Calculated properties

## CsLaSn2O6 in P4/mmm, -1.5% uniaxial strain along [001], other dimensions held
r2SCAN results
energy relative to the unstrained structure: 3.613 meV/atom
uniaxial tensile stress (negative in compression): -5.091 GPa

## Zr2V2SSe7 in P3m1
SOGGA results
net magnetic moment μ: 0.14 μ_B/atom

## Ta₂CuCo₃Ni₂ in Cmmm
PBEsol results
incompressibility: 248 GPa

## Ti6TaAl5 in Cmmm
r²SCAN+rVV10+SOC results
near-Fermi-level density of states (DOS, window half-width ≈ 0.4 eV): 0.772 states/eV per atom